Calculated properties

At the GGA-PBE level, titania(B) in C2/m, No. 12 shows an energy relative to the Pnma structure of -14.59 meV/atom. According to r2SCAN+rVV10, NaMgF3 in Pm-3m has an energy relative to the Pnma structure of 54.48 meV/atom.